Calculated properties

r2SCAN gives RbBaCoH6 in F-43m, #216 an average Bader charge of Rb of 0.78 e, an average Bader charge of Ba of 1.52 e, an average Bader charge of Co of 0.45 e and an average Bader charge of H of -0.46 e.